Calculated properties

r2SCAN on r2SCAN+rVV10 geometries run on t-ZrO₂ (100) slab in vacuum (P42/nmc, 5 cation layers), pristine surface, indexed using lattice parameters 3.6, 3.6 and 5.2 Å (remark: not checked against measurements; it may have no barrier to the lower form; only metastable) finished: specific surface energy (mean of both faces) = 1.6 J/m2, energy with respect to the bulk monoclinic (P21/c) phase = 835.7 meV per cation, absolute value of the vacuum-level discontinuity across the film = 0.00 eV
one-shot HSE06 on r2SCAN+rVV10 orbitals and geometries run on free-standing (111) slab of nonpolar orthorhombic (Pbcn) Hf₀.₅Zr₀.₅O₂ with 5 cation layers, indices based on a 4.9 × 5.7 × 5.2 Å unit cell, layered Hf/Zr ordering, 1 adsorbed HF per face, 48 Å² surface cell (remark: not checked against measurements; it may have no barrier to the lower form; only metastable) finished: specific surface energy (mean of both faces, relative to the crystal and free HF at 0 K) = 0.5 J/m2, energy with respect to the bulk monoclinic (P21/c) phase and isolated HF at 0 K = 236.3 meV per cation